| compound | symmetry | case | theory | remark | hole mass (harmonic mean over directions) [m_e] |
|---|---|---|---|---|---|
| cubic SrF2 | No. 225 | +1.6% biaxial strain parallel to (110), zero out-of-plane strain | GGA-PBE | doubtful | 2.259 |
| W3MoS8 | No. 44 | (010) in-plane biaxial strain of -0.8% | GFN1-xTB (tight binding) | - | 1.034 |